rock-salt-structured ZnO with Zn-site Be substitution (4 in 16 f.u.), one SQS realization, zero-stress geometry, s.g. P1, a ≤ b ≤ c in pseudocubic notation
functional: PBEsol
remark: not checked against measurements; the rock-salt cell is probably only metastable; the rock-salt cell is far from its ideal form; functionals give different forms of the rock-salt cell; includes local shifts around the defects
mean polar displacement of Zn along a: 0.009 Å
mean polar displacement of Zn along b: 0.069 Å
mean polar displacement of Zn along c: 0.311 Å
ionic polarization from formal charges: 34.8 μC/cm²